First-principles data

amorphous InGaZnO4 of low density (4.75 g/cm³), In atom (with a share of the trapped electrons; neighbours O at 2.13, 2.14, 2.18 and 2.19 Å; nearest metal Ga at 2.66 Å; 2.27 Å from the defect) at an O vacancy holding one H (charge -1; as H on metal; the missing O was bonded to 1 In and 2 Ga; nearest metals Ga at 1.6 Å, Ga at 1.8 Å, In at 2.3 Å, Zn at 3.2 Å and Zn at 3.2 Å); HSE06 ΔSCF on r2SCAN geometries (remark: not checked against measurements; a learned potential made the glass; metals trap two of the electrons, and in HSE06 such forms are almost never as stable as charge +1; without the cell's charged background, about 0.2 eV higher per unit of positive charge); core-level In 3d binding-energy shift (relative to its element's mean in the defect-free film) -0.14 eV
bixbyite In2O3 (Ia-3), Bi on In's site, charge +2, on the In site with 6 O at 2.18 Å, atom: In with 6 O at 2.10 to 2.30 Å, 3.4 Å from the defect; PBEsol ΔSCF on r2SCAN geometries (remark: such values missed their lab check, which had only other elements); core-level In 3d binding-energy shift (relative to the same site in the perfect crystal) 0.79 eV; core-level In 3d binding-energy shift (relative to the mean over In's sites in the perfect crystal) 0.80 eV